Task: estimate the r2SCAN result for CsCu₃F₁₂K₄ [Im3̄].
Answer: Bader volume averaged over Cs sites 37.1 Å3, Bader volume averaged over K sites 18.9 Å3, Bader volume averaged over Cu sites 12.3 Å3 and Bader volume averaged over F sites 16.9 Å3

Q: What does r2SCAN+rVV10 give for SbTeY₂ [P4/mmm]?
A: The theoretical band-gap energy (incl. SOC) is 0.00 eV.

Task: estimate the r2SCAN+rVV10 result for C₁₆H₁₉N₂Sb [P1̄].
Answer: nitrogen 2p occupation number per atom 4.1, nitrogen 2p band centre (filled states only, valence band top at zero) -4.37 eV, hydrogen 1s occupation number per atom 0.6, hydrogen 1s band centre (filled states only, valence band top at zero) -5.68 eV, carbon 2p occupation number per atom 2.9 and carbon 2p band centre (filled states only, valence band top at zero) -5.12 eV

Task: estimate the r2SCAN result for Co3Pt [Pmmn].
Answer: CIE L* 87, CIELAB a* -1, CIELAB b* 1 and C* 2

Q: What does r2SCAN give for Ba₂O₄Rh [I4/mmm]?
A: The electric field gradient Vzz at Ba is 0.06 ×10²¹ V/m², the quadrupole asymmetry parameter for barium is 0.00, the magnitude of the Ba quadrupole coupling constant is 0.347 MHz, the highest NQR transition frequency for Ba is 0.173 MHz, the electric field gradient Vzz at Rh is -6.78 ×10²¹ V/m² and the quadrupole asymmetry parameter for rhodium is 0.00.

Task: estimate the r2SCAN+rVV10 shifted to the HSE06 gap result for Rb2PtCl4 [P4/mmm].
Answer: n(E ⊥ c) at 589 nm 1.79 and refractive index n in the crystallographic c direction at λ = 589 nm 1.64

Q: What does r2SCAN give for La3SbO7 [Cmcm]?
A: The electron effective mass for density of states calculations is 0.68 mₑ, the effective density of states in the conduction band at 300 K is 1.4e+19 per cm³, the E_CB2 − E_CB1 is 1.16 eV, the valence-band hole effective mass is 2.3 mₑ, the hole density-of-states effective mass is 3.3 mₑ and the hole effective density of states (Nv) at 300 K is 1.5e+20 per cm³.

Q: What does r2SCAN give for K2SnP2O7 [P21/c]?
A: The mean atomic volume is 16 Å3/atom.

Task: estimate the r2SCAN result for Ca₂LaNaS₄ [P2/m].
Answer: magnitude of the La quadrupole coupling constant 33.0 MHz and highest NQR transition frequency for La 7.07 MHz

Q: What does r2SCAN with spin–orbit coupling give for Sr8P5Cl [I-4]?
A: The energy separation between the VBM and the split-off band is 0.056 eV, the valence-band spin splitting Δv is 0.00 meV and the SOC-induced conduction-band spin splitting is 0.00 meV.

Task: estimate the r2SCAN result for CrFe₅Ta₆ [Cmmm].
Answer: electronic density of states N(EF) with SO coupling 0.59 per eV per atom and binding energy per atom relative to free atoms (SOC included) 6.01 eV atom⁻¹

Task: estimate the r2SCAN+rVV10 result for AcLi₂Te₄Y [P2/m].
Answer: minimum lithium–tellurium bond distance d_min 3.01 Å, minimum yttrium–tellurium bond distance d_min 3.10 Å and minimum actinium–tellurium bond distance d_min 3.27 Å